Calculated properties

CCHCCHO + O → CCHCCO + OH reaction with all species adsorbed on Ru(10-15) / harmonic transition-state theory on r2SCAN+rVV10//rev-vdW-DF2 (remark: the same calculation in rev-vdW-DF2 missed its lab check on barriers; a much lower path may exist) / log10 of the site-normalized forward rate constant in s⁻¹ at unit coverages, 200 °C -10.7 / log10 of the site-normalized forward rate constant in s⁻¹ at unit coverages, 300 °C -6.5 / log10 of the site-normalized forward rate constant in s⁻¹ at unit coverages, 400 °C -3.4 / common logarithm of the rate constant of the back reaction in s⁻¹ per site, at 300 °C and unit coverages -2.8
breakdown of Rh(C$_{2}$H$_{5}$)F$_{5}$ already adsorbed on rhodium (111) into RhF$_{5}$* and C$_{2}$H$_{5}$* / harmonic transition-state theory on r2SCAN+rVV10//rev-vdW-DF2 (remark: the same calculation in rev-vdW-DF2 missed its lab check on barriers; the energy of spin polarization is rev-vdW-DF2's; may be too high, as its change with spin is borrowed; a much lower path may exist; the slab's lower magnetic state isn't used) / log10 of the rate constant of the forward reaction in s⁻¹ at 200 °C 0.6 / log10 of the rate constant of the forward reaction in s⁻¹ at 300 °C 2.6 / log10 of the rate constant of the forward reaction in s⁻¹ at 400 °C 4.1